Calculated properties

LAK on r2SCAN geometries predicts that an In atom (neighbours O at 2.05, 2.06, 2.07, 2.12 and 2.56 Å; nearest metal Ga at 3.07 Å; 2.69 Å from the defect) at interstitial H (charge 0; as H on metal; nearest metals Zn at 1.8 Å, Zn at 1.8 Å, In at 2.7 Å, Ga at 2.9 Å and In at 3.1 Å) in amorphous InGaZnO4 of low density (4.75 g/cm³) (remark: a learned potential made the glass; the structure isn't a minimum in HSE06; the isotropic part lacks core polarization; this form is never the stable one in HSE06) has an isotropic ¹¹⁵In hyperfine coupling of -50.2 MHz, a principal ¹¹⁵In hyperfine value (smallest in size) of -48.7 MHz, a principal ¹¹⁵In hyperfine value (middle in size) of -49.2 MHz and a principal ¹¹⁵In hyperfine value (largest in size) of -52.8 MHz.